First-principles data

With PBE, we obtain for anatase HfO2 (I41/amd) (remark: doubtful: it includes the strain energy of another functional's geometry) an energy relative to the Pbca structure of -25.76 meV/atom.

With MACE-MPA-0 (machine-learned potential), we obtain for palladium disulfide (PdS2) (P-3m1) (remark: doubtful: it includes the strain energy of another functional's geometry) an energy relative to the Pbca structure of 123.7 meV/atom.